## monoclinic HfO<sub>2</sub> (P2<sub>1</sub>/c, No. 14), complex formed by a H interstitial defect and interstitial O, charge +1, at a 3-fold site of O, C1 symmetry, atom: the defect's H, with 1 O and 1 Hf as neighbours
r2SCAN meta-GGA results
O–H–Hf bond angle: 67 °
d(H···O) to the closest acceptor that O–H points towards: 1.88 Å
O···O distance to the nearest acceptor that the O–H bond points toward: 2.54 Å
∠O–H···O (nearest acceptor faced by O–H): 122 °

## rutile NbO<sub>2</sub> (P4<sub>2</sub>/mnm, No. 136), r2SCAN structure
HSE06 hybrid DFT results
remark: the lattice has imaginary phonons at 295 K in one or more functionals
resistivity–mean free path product for transport along a, constant-λ approximation: 31.6 ×10⁻¹⁶ Ω m²
(ρ₀λ)_c, constant mean free path: 6.89 ×10⁻¹⁶ Ω m²
resistivity scaling figure of merit ρλ (constant-λ approximation, from orientation-averaged σ): 14.4 ×10⁻¹⁶ Ω m²

## the reaction CH2OH* → CHOH* + H* on Ni/Si-terminated NiSi(010) (axes b < a < c)
RPBE//rev-vdW-DF2 results
remark: not checked against measurements
reaction energy relative to isolated adsorbed species, without coadsorbate interactions: 0.25 eV

## Σ21 (4-21)[11-2] symmetric tilt grain boundary in diamond-cubic Ge
r2SCAN meta-GGA results
remark: not checked against measurements
interfacial work of separation: 1.70 J/m2

## NH<sub>2</sub>/NH-terminated β-Si<sub>3</sub>N<sub>4</sub>(0001) (6.0 NH<sub>2</sub> nm⁻², 6.0 NH nm⁻²), band of the symmetric N-H stretch of hydrogen-bonded NH2 bonded to Si (one mode per cell) at the reacting site before the step N-MoF5* + NH3 → N-MoF4(NH2)* + HF (earlier: MoF6 binds at N-H and loses F as HF; one surface proton had also moved), 1.5 nm² cell
GGA-PBEsol results
⟨d⟩ of the stretching bonds: 1.025 Å

## the gas-phase silylation Rh(CH2CHCH2)3 + SiH2Cl2 → Rh(CH2CHCH2)2(SiHCl2) + CH3CHCH2
ωB97X-D3(BJ) results
298 K reaction entropy at 1 bar: 19.3 J/(mol K)
zero-point energy difference (products minus reactants): 3.0 kJ mol⁻¹

## perovskite-type SrTiO<sub>3</sub>, (110) film at -2% biaxial strain, space group Imm2, pseudocubic axes a ≤ b
GGA-PBEsol results
remark: not checked against measurements
cell parameter a: 3.881 Å
lattice parameter b: 3.882 Å
c-axis lattice constant: 3.815 Å
formula-unit volume: 57.45 Å3
average inter-octahedral bond angle at the shared anions: 168.8 °
maximum lattice angle deviation from 90°: 2.0 °

## isolated Mo atom on substrate-free 1H-WSe<sub>2</sub> single layer with a through-thickness Se divacancy, one Se atom missing from each face at the same lateral site, where it lands, in a periodic sheet of 79 atoms
r2SCAN+rVV10 results
E<sub>HOMO</sub> − E<sub>vac</sub> (atom side): -4.80 eV
lowest unoccupied level relative to vacuum on the atom side: -3.97 eV

## gas-phase ion-pair formation e⁻ + HfCl3(NEt2) → HfCl3⁻ + NEt2⁺ (rearranged) + e⁻
PBE0-D3(BJ)//ωB97X-D3(BJ) results
remark: not checked against measurements
E<sub>th</sub> (thermochemical, 0 K): 8.08 eV

## a-Ga<sub>2</sub>O<sub>3</sub>, Ga atom (bonded to 6 O at 1.90 to 2.24 Å), defect-free, quenched sample 2
r2SCAN meta-GGA results
remark: such values missed their lab check; a learned potential made the glass
C_Q (e²qQ/h) of ⁷¹Ga: -13.6 MHz
quadrupolar asymmetry parameter η<sub>Q</sub>: 0.77

## gas-phase ion-pair formation e⁻ + NEtMe → C2H5⁻ + NMe⁺ (rearranged) + e⁻, parent molecule: ethylmethylaminyl radical
B2GP-PLYP-D3(BJ)//ωB97X-D3(BJ) results
remark: not checked against measurements
E<sub>th</sub> (thermochemical, 0 K): 10.96 eV

## interstitial oxygen in amorphous indium gallium zinc oxide (In:Ga:Zn = 3:1:1), at a site where it rests at charge 0 as a peroxide ion, with O bonded to Zn at 1.97 Å, Ga at 2.04 Å, and O bonded to In at 2.09 Å, In at 2.19 Å, Fermi level at the conduction band minimum, against ½O2
r2SCAN meta-GGA results
remark: a learned potential made the glass; not checked against measurements, and a related check on crystals missed; a single hole may be bound too weakly; one site in one model
energy required to form the defect in charge state -1: 0.78 eV

## gaseous tris(dimethylamido)gallium (Ga(NMe2)3), C atom (bonded to 3 H and N; one of 6 alike), isolated molecule
r2SCAN ΔSCF on r2SCAN+rVV10 geometries results
remark: its lab check passed, but lacked some of these elements
C 1s XPS binding energy on the vacuum scale with single-line experimental calibration: 291.04 eV
C 1s XPS peak shift in binding energy, referenced to C with 4 bonded H neighbours in CH<sub>4</sub> vapour: 0.20 eV
C 1s CLS in the initial-state approximation, relative to C bonded to 4 H in an isolated CH<sub>4</sub> molecule: 0.97 eV
final-state component ΔE<sub>final</sub> of the C 1s shift from C bonded to 4 H in CH<sub>4</sub> gas: -0.77 eV

## tetragonal Sc<sub>3</sub>MgRu<sub>2</sub> (P4/mmm, No. 123)
r2SCAN + Boltzmann transport results
remark: this method missed its lab check
electron-phonon resistivity at 373 K along [100]: 16.5 μΩ-cm
c-axis phonon-limited resistivity at 373 K: 13.4 μΩ-cm
ρ<sub>ph</sub>,avg at 373 K (average over directions): 15.3 μΩ-cm

## the second transition state in the aqueous cleavage of the Si-N bond of SiF3-NHSiH3 (a cluster model of silicon nitride) by water (helped by H3PO4), 3 further explicit waters, etchant at 1 mol/L, associative path; at this point: 2 H transfers
ωB97M-V/SMD//B3LYP-D4 results
bond order (Wiberg) of the Si–N linkage to the departing fragment: 0.64
IAO partial charge of the central Si: 1.98 e
partial charge on the leaving nitrogen from intrinsic atomic orbital analysis: -1.10 e

## low-density amorphous InGaZnO<sub>4</sub> (5.53 g/cm³), O atom (bonded to 1 Ga and 3 Zn; 3.80 Å from the defect) at an O vacancy (charge 0; the missing O was bonded to 1 In, 1 Ga and 1 Zn; nearest metals Zn at 2.2 Å, In at 2.2 Å, Ga at 2.6 Å, Zn at 3.2 Å and Zn at 3.3 Å)
HSE06 on r2SCAN geometries results
remark: such values missed their lab check; a learned potential made the glass; it may ionize in a larger cell
¹⁷O NMR quadrupolar coupling parameter C_Q: 1.59 MHz

## amorphous In-Zn oxide (In:Zn = 1:3), O atom (neighbours Zn at 1.84 Å (which has 3 O), Zn at 1.92 Å (4 O), Zn at 2.01 Å (4 O), Zn at 2.12 Å (5 O); 2.83 Å from the defect) at an O vacancy (charge +2; the missing O was bonded to 2 In and 1 Zn; nearest metals In at 2.3 Å, Zn at 2.3 Å, In at 2.7 Å, Zn at 2.8 Å and Zn at 2.9 Å)
r2SCAN with half a core hole results
remark: such values missed their lab check; a learned potential made the glass
E<sub>onset</sub>(with defect) − E<sub>onset</sub>(without defect) for the same atom's O K-edge absorption: -0.71 eV
O K-edge XANES centroid shift (same atom, with defect minus without): -0.26 eV

## Si(111) with one Cl bonded to every outermost Si atom, etch step (*Si)SiCl3 + *Si-Cl → *Si-*Si + SiCl4(g), where the two that stay were already bonded before the step (SiCl4 leaving, with a neighbour's Cl; once the site has reacted with 2 HCl), 1.15 nm² cell
r2SCAN+rVV10 results
remark: includes the strain of a crowded layer
ΔZPE of the barrier: -0.04 eV
ΔE<sub>ZPE</sub> for the reaction to the separated products: -0.04 eV

## bare Co(0001), reaction Ru(tmm)(CO)3 → C7H5O3Ru* + H* (by C-H scission; Ru(tmm)(CO)3 = tricarbonyl(trimethylenemethane)ruthenium) at a full inhibitor layer of ethanol (bound by EtOH → C2H5O* + ½ H2; 5.4 per nm²), less one molecule per cell,, 1.47 nm² cell, gas at 10 Pa
transition-state theory on r2SCAN+rVV10 results
remark: not checked against measurements; assumes that the H is carried off; from a constrained structure, not a true saddle; the inhibitors move aside, over an unknown barrier; the reference layer relaxed to a lower form; the top may be a constrained point on the way into the layer; with estimated vibrations
log10 of the site-normalized net reaction rate in s⁻¹ at 150 °C, with competing channels neglected: -7.9
log10 of the site-normalized net reaction rate in s⁻¹ at 250 °C, with competing channels neglected: -6.8
log10 of the site-normalized net reaction rate in s⁻¹ at 350 °C, with competing channels neglected: -6.0

## Si0.5Ge0.5(100)-(2×1), with one H on each dimer atom, C atom (in C5H13AlO; bonded to 3 H and C; one of 2 alike) of reacted AlMe2(OiPr) (inserted into a surface Ge-Si bond), coverage 0.82 per nm²
r2SCAN ΔSCF on r2SCAN+rVV10 geometries results
remark: not checked against measurements; one random arrangement of the alloy; other products may be lower
ΔE<sub>B</sub>(C 1s) vs. C bonded to 3 H and C in AlMe2(OiPr)(g): -0.36 eV
initial-state part of the C 1s shift (relative to C bonded to 3 H and C in gaseous AlMe2(OiPr)): 1.08 eV
final-state (screening) part of the C 1s shift (relative to C bonded to 3 H and C in gaseous AlMe2(OiPr)): -1.44 eV

## adsorbed O atom on TaSi<sub>2</sub>(10-12) with Si termination, 1.0 O atoms/nm², most stable site
rev-vdW-DF2 results
remark: this method missed its lab check on pure metals
formation energy of adsorbed O from H<sub>2</sub>O(g) with H<sub>2</sub>(g) as by-product (negative means exothermic): -1.56 eV

## reaction SiC* → C* + Si* on Al-terminated γ-TiAl(110)
r2SCAN+rVV10//rev-vdW-DF2 results
remark: not checked against measurements; the slab's lower magnetic state isn't used
reaction energy relative to isolated adsorbed species, without coadsorbate interactions: 0.52 eV

## oxidative attack of aqueous HO<sub>2</sub>⁻ on the Ge–Si bond of the GeH<sub>3</sub>–SiH<sub>3</sub> cluster model of SiGe, 3 further explicit waters, etchant at 1 mol/L, multistep oxidation
PBE0-D3(BJ)/SMD//B3LYP-D4 results
remark: this method missed its lab check; ωB97M-V's barriers for Ge and SiGe are far above those from measured etch rates
activation free energy at 25 °C (largest rise from the reactants or any earlier minimum): 40.8 kJ mol⁻¹
common logarithm of the transition-state theory (TST) rate per bond per second in 1 molar etchant at 25 °C: 5.7

## N<sub>2</sub>H<sub>4</sub> on clean RuAl(110), coverage 1.00 per nm², intact
RPBE results
closest bonding distance of adsorbate N to surface Ru: 2.27 Å

## clean Ru(0001), band of the Mo-O stretch of O bonded to Mo and Ru (one mode per cell) at the reacting site after the step MoO2Cl2 → MoOCl2* + O*, 1.0 nm² cell
GGA-PBEsol results
remark: the product may have lower forms
⟨d⟩ of the stretching bonds: 1.760 Å

## gas-phase reaction NI → N + I
PBE0-D3(BJ) results
remark: not checked against measurements
bond dissociation enthalpy at 298 K: 179.1 kJ mol⁻¹
entropy of reaction, ΔS<sub>rxn</sub> (T = 298 K, P = 1 bar): 91 J/(mol K)

## the gas-phase ligand exchange InCp + AlH3 → InH + AlH2Cp
collision-limit rate theory on r2SCAN-D4//ωB97X-D3(BJ) results
remark: not checked against measurements; no saddle was found, and the real rate may be far lower; one step's saddle wasn't found in DFT
upper bound on log10 k<sub>HPL</sub> at 100 °C (k in cm³/molecule/s): -20.1
upper bound on log10 k<sub>HPL</sub> at 200 °C (k in cm³/molecule/s): -17.7
upper bound on log10 k<sub>HPL</sub> at 300 °C (k in cm³/molecule/s): -16.1
upper bound on log10 k<sub>HPL</sub> at 400 °C (k in cm³/molecule/s): -15.0

## Zr4Al3 (P6/mmm), 0.2 at.% excess Zr
r2SCAN + dilute-defect thermodynamics results
remark: this method missed its lab check on diffusion in compounds
Q<sub>eff</sub>(V_Al, ⟂ c, 300 °C) = E<sub>f</sub> + E<sub>m</sub>: 2.39 eV

## wurtzite-structure AlN containing 12.5 at.% zinc and 12.5 at.% hafnium relative to total cations, stress-free, one quasi-random Al36Zn6Hf6N48 cell, uniform polarization reversal through the layered hexagonal structure
r2SCAN+rVV10 results
mean anion shift relative to the cation sublattice: 1.129 Å
average effective charge carried by an anion during switching: -2.98 e

## α-quartz SiO2 (P3221), B on Si's site next to Sn on Si's site, charge 0, spin 1/2, about C1 symmetry, nucleus: B with 4 O at 1.40 to 1.50 Å, part of the defect, 1.5 Å from the atom with the most spin
r2SCAN on HSE06 geometries results
remark: in a test radical the isotropic part was over 25% off the all-electron value
isotropic ¹¹B hyperfine coupling constant: -19.8 MHz
dipolar hyperfine coupling T of ¹¹B (A∥ = a<sub>iso</sub> + 2T): -2.38 MHz

## neutral Zn atom interacting with a neutral Br atom in vacuum, lowest electronic state found, relative to the separate atoms
scalar-relativistic LDA results
remark: not checked against measurements
E<sub>int</sub> at R = 0.6 Å: 930.3 eV
E<sub>int</sub> at R = 0.7 Å: 538.3 eV
E<sub>int</sub> at R = 0.8 Å: 302.0 eV
E<sub>int</sub> at R = 0.9 Å: 176.3 eV
E<sub>int</sub> at R = 1 Å: 107.1 eV
E<sub>int</sub> at R = 1.1 Å: 66.72 eV

## amorphous oxide of Ga and Zn in the atomic ratio 2:1, H atom (neighbours Zn at 1.74 Å (which has 4 O), Zn at 1.79 Å (3 O), Zn at 2.07 Å (4 O); nearest O at 2.46 and 2.54 Å) at interstitial H (charge 0; as H on metal; nearest metals Zn at 1.7 Å, Zn at 1.8 Å, Zn at 2.1 Å, Ga at 3.3 Å and Ga at 3.5 Å)
LAK on r2SCAN geometries results
remark: a learned potential made the glass; this form is never the stable one in HSE06
isotropic part of the ¹H hyperfine tensor: 424 MHz
principal hyperfine parameter A<sub>ii</sub> of ¹H (smallest in magnitude): 423 MHz
¹H A-tensor principal value (middle by absolute value): 424 MHz
¹H hyperfine coupling tensor principal component (largest in magnitude): 426 MHz